Computed values

## Li4SiGeO6 in Cm
vdW-DF2 results
volume: 11 Å³/atom